compound, symmetry, functional, result
orthorhombic AlZn6Ti, No. 65, DFT-r2SCAN, "electrons per atom (filled shells, Ti 3d) 3.5; band centre from the Fermi level (filled shells, Ti 3d) -1.50 eV; electrons per atom (filled shells, Zn 3d) 10; band centre from the Fermi level (filled shells, Zn 3d) -7.83 eV; electrons per atom (filled shells, Al 3p) 3.3; band centre from the Fermi level (filled shells, Al 3p) -4.32 eV"
Ba2RhIn2, C2/m, DFT-r2SCAN, elastic constant (C46) -0.7 GPa
tetragonal Rh4LuB4, No. 137, DFT-r2SCAN, "electrons per atom (filled shells, B 2p) 2.4; band centre from the Fermi level (filled shells, B 2p) -4.89 eV"
tetragonal SnIn2ZnSb4, No. 121, r2SCAN+rVV10, bulk modulus 48 GPa